Simulation summary

Formula	Space group	Case	Functional	Result	observed
HfSiO4	Fmmm	-	DFT (r2SCAN)	a-axis length 5.548 Å; b-axis lattice constant 13.48 Å; unit-cell parameter c 14.99 Å; mass per unit volume 3.207 g/cm^3; mean distance to the closest neighbouring atom 1.716 Å; average distance from Hf to its 4 nearest neighbors 1.921 Å	HfSiO4 (hafnon, zircon type, I41/amd): density = 7 g/cm³
ZnCdTe2	P3m1, #156	-	DFT-PBEsol	a-axis length 4.419 Å; unit-cell parameter c 21.98 Å	-
2H-GaAs	-	Fe_{Ga} center, 5.56% Fe substitution	DFT-PBEsol	a-axis length 3.975 Å; unit-cell parameter c 6.572 Å; avg. dopant–NN distance (4 neighbors) 2.335 Å; relative change in mean atomic volume -0.795 %	-
Zr2O2TeS	P2_1, #4	N_{S} center, substituted fraction x = 1/4	DFT-PBE	a-axis length 6.147 Å; b-axis lattice constant 5.903 Å; unit-cell parameter c 5.871 Å; average distance from the dopant site to its nearest neighbor 1.991 Å; relative change in mean atomic volume 2.110 %	-
GaLuO3	P6_3/mmc, #194	-	DFT-PBEsol	a-axis length 3.418 Å; unit-cell parameter c 11.56 Å; mass per unit volume 8.310 g/cm^3; mean distance to the closest neighbouring atom 1.980 Å; average distance from Lu to its 6 nearest neighbors 2.205 Å	GaLuO3 (phase not stated): density = 8.8 g/cm³
B2NAs	C2/m	-	DFT-PBEsol	a-axis length 12.80 Å; b-axis lattice constant 2.618 Å; unit-cell parameter c 5.346 Å; mass per unit volume 4.264 g/cm^3; mean distance to the closest neighbouring atom 1.628 Å; conventional unit-cell parameter β 106.0 degrees	-
SnZnCdO4	Pmc2_1, #26	-	DFT-PBE	a-axis length 3.283 Å; b-axis lattice constant 5.276 Å; unit-cell parameter c 10.79 Å; mass per unit volume 6.410 g/cm^3; mean distance to the closest neighbouring atom 2.022 Å; average distance from Cd to its 6 nearest neighbors 2.369 Å	-
MnNb2HfP2	Pmn2_1, #31	-	DFT-PBEsol	a-axis length 3.457 Å; b-axis lattice constant 6.551 Å; unit-cell parameter c 7.824 Å; mass per unit volume 9.019 g/cm^3; mean distance to the closest neighbouring atom 2.480 Å; average distance from Hf to its 6 nearest neighbors 2.562 Å	-
CuPt-ordered GaInAs2	R3m, #160	Cd_{Ga} center, substituted fraction x = 1/7	DFT (r2SCAN)	a-axis length 4.170 Å; unit-cell parameter c 20.64 Å; avg. dopant–NN distance (4 neighbors) 2.640 Å; relative change in mean atomic volume 1.117 %	-
BiSn3Ni3	Cm, #8	Cu_{Ni} center (next to 1 Bi, 3 Ni and 6 Sn), 6.67% Cu substitution	DFT (r2SCAN)	a-axis length 12.38 Å; b-axis lattice constant 4.101 Å; unit-cell parameter c 5.299 Å; avg. dopant–NN distance (10 neighbors) 2.726 Å; relative change in mean atomic volume 0.566 %	-
Cr2CdS4 thiospinel	-	-	DFT-PBE	a-axis length 10.31 Å; mass per unit volume 4.177 g/cm^3; mean distance to the closest neighbouring atom 2.437 Å; average distance from Cr to its 6 nearest neighbors 2.424 Å	a = 10.21 Å (spinel), density = 4.26 g/cm³ (spinel, X-ray)
TiHfS4	P2/m, #10	-	r2SCAN+D3(BJ)	a-axis length 5.767 Å; b-axis lattice constant 3.521 Å; unit-cell parameter c 6.090 Å; mass per unit volume 4.761 g/cm^3; mean distance to the closest neighbouring atom 2.452 Å; conventional unit-cell parameter β 90.05 degrees	-